DFT results

formula; space group; method; principal EFG component Vzz at the Zr site [×10²¹ V/m²]; EFG asymmetry (Zr); modulus of the zirconium nuclear quadrupole coupling e²Qq/h [MHz]; position of the highest-frequency peak in the zirconium NQR spectrum [MHz]; principal EFG component Vzz at the Al site [×10²¹ V/m²]; EFG asymmetry (Al)
AlZr2C; R-3m, #166; DFT (r2SCAN); 4.53; 0.00; 19.3; 5.78; -5.64; 0.00